First-principles data

## pseudomorphic Zn/Ag(110)
r²SCAN+rVV10 results
remark: this method missed its lab check on wetting
energy per atom to add monolayer 1 from the unstrained bulk metal (negative if it wets): -0.14 eV
change in surface energy from the first monolayer, against the bulk metal: -0.19 J/m²
binding energy per atom of the first monolayer against free atoms (positive if bound): 1.83 eV
energy per atom to bury the first monolayer under the substrate's top layer: 0.12 eV

## pseudomorphic Ti on Mg(0001)
r²SCAN+rVV10 results
remark: this method missed its lab check on wetting
energy per atom to add monolayer 1 from the unstrained bulk metal (negative if it wets): 1.10 eV
energy per atom to add monolayer 2 from the unstrained bulk metal: -0.14 eV
energy per atom to add monolayer 3 from the unstrained bulk metal: 0.29 eV
change in surface energy from the first monolayer, against the bulk metal: 2.02 J/m²
binding energy per atom of the first monolayer against free atoms (positive if bound): 3.78 eV
energy per atom to bury the first monolayer under the substrate's top layer: -0.51 eV